Calculated properties

formula, space group, case, method, remark, result
orthorhombic CoSe2, Pnnm, "(010) surface, 17.2 Å film", HSE06 hybrid DFT, -, density of electronic states g(E) within roughly 0.2 eV on either side of the Fermi level 0.363 states/eV per atom
intermetallic ScCu₉Al₂, C2/m, "neutral interstitial O (Oᵢ), 36-atom cell, from the pure elements", HSE06 hybrid DFT, doubtful: it includes the strain energy of another functional's geometry, ΔEf -3.06 eV
magnesium silver aluminum telluride Mg₂AgAlTe₄, I-42m, -, HSE06 hybrid DFT, -, calculated largest energy gap near the Fermi level 2.667 eV; calculated occupied-unoccupied gap 2.667 eV
CuAl2-type In2Cu, I4/mcm, -, WC, -, density of electronic states g(E) within roughly 0.4 eV on either side of the Fermi level 0.371 states/eV per atom
beryllium cadmium tin arsenide BeCdSn₂As₄, I-4, "Bi substitutional on Sn (Bi_Sn) (site 2 of 2), 1 in 8", r2SCAN meta-GGA, -, unit-cell parameter a 5.860 Å; c-axis length 11.87 Å; mean dopant–neighbour distance over the 4 closest atoms 2.776 Å; relative change in volume per atom 1.378 %
MoWVReS8, Cm, -, r2SCAN+rVV10, doubtful: it includes the strain energy of another functional's geometry, "E_mix (ref. W₂VReS₈ and Mo₂VReS₈, both Imm2) -1.077 meV per atom"
Sc2TiNbGe2, P-4m2, -, r2SCAN+SOC, -, volume 18.7 Å^3/atom
(101) intermetallic Ti₄Fe surface, I4/m, 11.0 Å film, EAM (force field), -, surface formation energy 1.77 J m-2
Al₅Ga₂GeSb₈, C2, middle pair, HSE06 hybrid DFT, -, calculated largest energy gap near the Fermi level 0.639 eV; calculated occupied-unoccupied gap 0.000 eV
(11-20) intermetallic PtPd₅ surface, P-6m2, 5.4 Å film, r2SCAN meta-GGA, -, surface formation energy 1.84 J m-2
intermetallic LaPdGa, P31m, -, HSE12s, -, density of electronic states g(E) within roughly 0.4 eV on either side of the Fermi level 0.525 states/eV per atom
intermetallic Co₃Cu₃Ni₂, P2/m, -, r2SCAN meta-GGA, doubtful: it includes the strain energy of another functional's geometry, ΔHf 0.10 eV atom⁻¹
ZnSnSSe, -, "Cd substitutional on Zn (Cd_Zn) in a sheet, 1 in 9", HSE12s, doubtful, electron affinity χ 3.80 eV
ordered TaW₀.₂Mo₀.₈, P4/mmm, -, HSE06 hybrid DFT, -, density of electronic states g(E) within roughly 0.2 eV on either side of the Fermi level 0.624 states/eV per atom
palladium nickel selenide PdNi₅Se₈, F-43m, -, r2SCAN meta-GGA, -, volume 18.1 Å^3/atom
Hf3Ta4NbC8, P2/m, "Bi substituting for Ta (site 1 of 3), 1 in 8", r2SCAN+SOC, doubtful: it includes the strain energy of another functional's geometry, substitutional energy 8.28 eV